At the r2SCAN level, the (10-10) surface plane of trigonal CoNiW2P4 (space group P-3m1) (film thickness 8.6 Å) shows a surface energy γ of 2.04 J/m2. According to vdW-DF3-opt2, the (010) surface plane of monoclinic NbP2 (space group C2/m) (film thickness 6.5 Å) (remark: doubtful: it includes the strain energy of another functional's geometry) has a surface energy γ of 2.10 J/m2. According to PET-MAD-S 1.6 (machine-learned potential), tetragonal Hf5Rh4Cu (space group P4/mmm) has a minimum optical phonon frequency ω_min at the Γ point (imaginary modes negative) of 31.61 cm^-1. At the r²SCAN+SOC level, the (001) surface of PdCuSn (space group I4/mmm) (20.3 Å film) shows a surface energy γ of 0.81 J/m2. At the AM05 level, Pt substituting for Co in Zr2CoNiSb2 (space group Fdd2) (1 in 4) (remark: doubtful: it includes the strain energy of another functional's geometry) shows a substitution energy of 0.17 eV. At the LDA level, monoclinic ordered Sr1.25Ca0.75Si (space group Pm) shows a calculated largest spacing between adjacent energy levels near the Fermi level of 0.294 eV and a calculated E_gap (HOMO-LUMO) of 0.294 eV. At the r2SCAN level, the (11-20) surface plane of rhombohedral La4N2O (space group R-3m) (film thickness 5.4 Å) shows an E_vac − E_F of 2.45 eV. At the r²SCAN+rVV10 level, As on the O site (next to 1 Co) in orthorhombic Sr4TiCoO8 (space group Cmmm) (substituted fraction x = 1/16) (remark: doubtful: it includes the strain energy of another functional's geometry) shows a substitution energy of 5.97 eV.